{"formula": "SnGe", "sg": "P63/mmc", "case": "(0001) surface, 14.1 Å film, hydrogen-capped", "xc": "hybrid DFT (HSE06)", "calculated band gap [eV]": 0.41}